First-principles data

a Mo vacancy near the interface of amorphous HfO2 on monolayer MoS2, 3.1 Å into the monolayer MoS2 from interface 2, at a site bonded to 6 S; HSE06+D3(BJ) (remark: one site in one model; a broken-symmetry spin state; this method missed its lab check); a_iso (33S, atom with the most spin, q = +3): 18.6 MHz